Calculated properties

| crystal | symmetry | case | method | E_form [eV] |
|---|---|---|---|---|
| CdZn3S2Se2 | P-4m2, #115 | neutral Cd self-interstitial (Cd_i), 32-atom cell, from the pure elements | PET-OMAD-S+D3(BJ) (machine-learned potential) | 3.1 |